hexagonal ZnS by DFT (PBE) → minimum optical phonon frequency ω_min at the Γ point (imaginary modes negative) 67.53 1/cm